DFT results

Formula & Symmetry & Theory & VB spin splitting [meV] & CB spin splitting [meV] \\
\hline
C4H6AgN3 & #122 & r2SCAN + spin-orbit coupling & 0.00 & 0.00 \\